We ran a mean-field microkinetic model on r2SCAN+rVV10//rev-vdW-DF2 (worse than guessing on published processes) on thermal ALD of MoSi2 on Si-terminated tetragonal MoSi2(112) from Mo(N(CH3)2)4, then SiH2I2 (doses: 10 Pa for 2 s then 100 Pa for 10 s, with 5 s purges) (remark: this model missed its lab check; growth from the precursor alone may be false; the model has no sink for the precursor's carbon, so any that stays limits growth; no growth of MoSi2, with solid Si3N4 favoured; that may be false, as this functional puts deposition too far uphill) and found that its net growth per cycle (GPC) of Mo at 100 °C is 0.00 atoms/nm² and its net growth per cycle (GPC) of Si at 100 °C is 0.00 atoms/nm².
When thermal ALD cycle Mo(CH2CHCH2)4/purge/CH3CH2I/purge/H2/purge for Mo growth on Mo(110) (doses: 10 Pa for 2 s then 100 Pa for 10 s then 100 Pa for 10 s, with 5 s purges) is calculated with a mean-field microkinetic model on r2SCAN+rVV10//rev-vdW-DF2 (worse than guessing on published processes) (remark: this model missed its lab check; the precursor already loosens a ligand as it lands; the model has no sink for the precursor's carbon, so any that stays limits growth; no growth of Mo, with solid MoC favoured; that may be false, as this functional puts deposition too far uphill; not yet steady), the net growth per cycle (GPC) of Mo at 100 °C is 0.010 atoms/nm² and the net growth per cycle (GPC) of Mo at 300 °C is 0.0068 atoms/nm².
When the thermal ALD recipe for Mo3Si on silicon-terminated Mo3Si(110) with Mo(N(CH3)2)4 dosed before SiH3CH3 (doses: 10 Pa for 2 s then 100 Pa for 10 s, with 5 s purges) is calculated with a mean-field microkinetic model on RPBE//rev-vdW-DF2 (worse than guessing on published processes) (remark: this model missed its lab check; growth from the precursor alone may be false; the model has no sink for the precursor's carbon, so any that stays limits growth; saturation is unsure, as dense layers rebuild the surface; no growth of Mo3Si, with solid C favoured; that may be false, as this functional puts deposition too far uphill), the net growth per cycle (GPC) of Mo at 300 °C is 0.00 atoms/nm², the net growth per cycle (GPC) of Si at 300 °C is 0.00 atoms/nm², the net growth per cycle (GPC) of Mo at 400 °C is 0.00 atoms/nm² and the net growth per cycle (GPC) of Si at 400 °C is 0.00 atoms/nm².